Computed values

Compound  Symmetry  Case  Theory  Volume [Å³ per atom]
RhMo3  Pm-3n  biaxially strained by -0.75% in the (110) plane  BEEF-vdW  15.4
Cu3TeO3F3  R3  -  PBEsol  12.1